- β-Si3N4(0001) with 6.0 NH2/nm² and 6.0 NH/nm², band of the C-H stretch of CH3 bonded to N (the 2nd highest in wavenumber of 3 such; 3 modes per cell) at the reacting site after the step N-H* + SiMe2(NMe2)2 → N-SiMe(NMe2)2* + CH4, 1.5 nm² cell: r²SCAN+rVV10 (remark: not checked against measurements; the product may have lower forms) infrared intensity (per cell, field normal to the surface) 20 km/mol
- an adatom of Pt on free-standing monolayer 2H-WSe2: HSE06 (remark: a hybrid suits the metal reservoir poorly; not checked against measurements) formation energy when neutral (from fcc Pt) 2.92 eV
- wurtzite GaN, Au atom occupying a Ga lattice site, charge +1, 3 unpaired electrons, no free-carrier scattering, 1e20 defects/cm³, averaged over directions: PBEsol (partly with r²SCAN force constants) + T-matrix and Boltzmann transport (remark: the same calculation in r2SCAN missed its lab check on dopants that give free carriers; the defect's scattering is probably a little low; leaves out scattering by the defect's spin or reorientation; from a small supercell, whose images affect the defect strongly) lattice thermal conductivity at 300 K (with only the defect's force-constant change) 127 W/(m K)
- pair of neutral Li and C atoms in vacuum, lowest electronic state found, spin-unrestricted: scalar-relativistic r²SCAN expectation value of S² (0.6 Å apart) 0.76, expectation value of S² (0.7 Å apart) 0.76, expectation value of S² (0.8 Å apart) 0.76, expectation value of S² (0.9 Å apart) 0.77, expectation value of S² (1 Å apart) 0.77, expectation value of S² (1.1 Å apart) 0.76
- CF2/a-Si2N2O (surface groups per nm²: 1.7 NH2, 3.4 OH, 3.4 NH), coverage 0.85 per nm², reacted: its C on 1 N and 1 Si, inserted into a surface bond, and in the surface 1 Si-N bond opened: RPBE-D3//r²SCAN+rVV10 (remark: not checked against measurements; one small patch, and a learned potential made the glass; the surface is metastable, as it has a lower form; other products may be lower) reactive adsorption energy from the gas (negative if exothermic) -1.84 eV
- the transition state of the gas-phase abstraction Ru(cymene)(chd) + H → Ru(cyclo[C(C(CH3)2)CHCHC(CH3)CHCH])(chd) + H2, doublet path; chd: 1,3-cyclohexadiene, cymene: p-cymene: ωB97X-D3(BJ) C-H distance (breaking bond) 1.29 Å, C-H Mayer bond order (breaking bond) 0.53, H-H distance (forming bond) 1.00 Å, H-H Mayer bond order (forming bond) 0.44
- low-density non-crystalline InGaZnO4 (mass density 5.24 g/cm³), O atom (bonded to 2 Ga and 1 Zn; 3.35 Å from the defect) at an O vacancy holding one H (charge +1; as H on metal; the missing O was bonded to 2 In and 1 Zn; nearest metals In at 2.0 Å, In at 2.1 Å, Zn at 2.2 Å, Zn at 3.1 Å and Ga at 3.2 Å): HSE06 on r²SCAN geometries (remark: such values missed their lab check; a learned potential made the glass) quadrupole coupling C_Q of ¹⁷O 5.09 MHz
- bare Ru(0001), band of the symmetric C-H stretch of CH3 bonded to C (one mode per cell) at the reacting site before the step Et* + H* → C2H6 (earlier: C2H6 dissociates at a bond to H), 1.0 nm² cell: rev-vdW-DF2 (remark: such values missed their lab check in r2SCAN+rVV10) harmonic wavenumber 2917 cm-1